A Zn atom (bonded to 4 O; 3.39 Å from the defect) at an O vacancy (charge +2; the missing O was bonded to 1 In, 1 Ga and 1 Zn; nearest metals Zn at 2.0 Å, In at 2.3 Å, Ga at 2.5 Å, Zn at 3.1 Å and In at 3.3 Å) in InGaZnO4 (amorphous, quench rate = 270 K/ps) was studied in r2SCAN (remark: not checked against measurements; a learned potential made the glass; without the cell's charged background, about 0.2 eV higher per unit of positive charge; with the core hole its sign may differ), where its initial-state ΔBE(Zn 1s) vs. the Zn mean in the defect-free film equals 0.19 eV and its ΔEB(Zn 1s, initial state) with respect to the same site in the defect-free cell equals 0.06 eV.